DFT results

A neutral Al-on-Ga antisite (site 2 of 4) in Ga4Al2As5Sb (P1) (24-atom cell, from the pure elements) was studied in r²SCAN, where its defect formation energy equals -0.35 eV.

A neutral In vacancy (site 1 of 4) in In4GaAlP6 (P3m1) (48-atom cell, from the pure elements) was studied in LDA (remark: doubtful: it includes the strain energy of another functional's geometry), where its defect formation energy equals 4.10 eV.

Within r²SCAN+rVV10, a C_i⁰ center in Y4GeBiSe2 (No. 10) (relative to the pure elements, supercell of 32 atoms) is found to have a defect formation energy of 2.27 eV.

A neutral La vacancy (next to 5 Ga and 2 Sn) in La4Ga3Sn (Pmm2) (32-atom cell, from the pure elements) was studied in PET-MAD-S 1.6 (machine-learned potential), where its defect formation energy equals 2.71 eV.

A neutral Tl vacancy in NaTlCdTe2 (C2/m) (30-atom cell, from the pure elements) was studied in r²SCAN+SOC (remark: doubtful: it includes the strain energy of another functional's geometry), where its defect formation energy equals 1.15 eV.

A neutral Mo-on-Cu antisite in TiMoCu (P4/nmm) (24-atom cell, from the pure elements) was studied in r²SCAN, where its defect formation energy equals 1.17 eV.

Within LDA, a Va_Ga⁰ center (site 1 of 2) in AlGa2In4As7 (No. 8) (relative to the pure elements, supercell of 42 atoms) (remark: doubtful: it includes the strain energy of another functional's geometry) is found to have a defect formation energy of 3.11 eV.

A Va_Ga⁰ center (site 2 of 6) in Ga6Te3Se2S (No. 8) (relative to the pure elements, supercell of 36 atoms) was studied in r²SCAN+D3(BJ), where its defect formation energy equals 2.38 eV.

A neutral Pt-on-Rh antisite in RhPt2B (Pmmn) (32-atom cell, from the pure elements) was studied in r²SCAN+SOC (remark: doubtful: it includes the strain energy of another functional's geometry), where its defect formation energy equals 0.14 eV.

A Se_Sn⁰ center in SnSc4C2Se (No. 187) (relative to the pure elements, supercell of 32 atoms) was studied in r²SCAN, where its defect formation energy equals -0.93 eV.

A Nb_W⁰ center in WNb5C3 (No. 156) (relative to the pure elements, supercell of 36 atoms) was studied in r²SCAN+SOC (remark: doubtful: it includes the strain energy of another functional's geometry), where its defect formation energy equals -0.90 eV.

Within vdW-DF3-opt2, a Pd_As⁰ center in CuPd2As (No. 225) (relative to the pure elements, supercell of 32 atoms) (remark: doubtful) is found to have a defect formation energy of 0.03 eV.